Calculated properties

Within r²SCAN, a (10-17) slab of rhombohedral Ge1 Mn1 Sr8 in R3m is found to have a surface energy per unit area of 0.45 J/m². Within r2SCAN+rVV10, In4TeSe2 in Pnnm is found to have an average volume per atom of 29.4 Å3/atom.